First-principles data

α-cristobalite SiO2(101) slab with single (Q3) silanols at a coverage of 4.9 nm⁻², O atom (in C3H11AlNO3; bonded to 2 O) of the adsorbed product of the step O-AlH2(NMe3)* + O3 → O-AlH(NMe3)(OOOH)* (earlier: AlH3(NMe3) binds at O-H and loses H as H2), coverage 0.61 per nm² | r²SCAN+rVV10 (remark: the product may have lower forms) | shortest bond length O-O: 1.43 Å | longest bond length O-O: 1.44 Å | height above the adsorbate-free surface's top heavy atom: 2.6 Å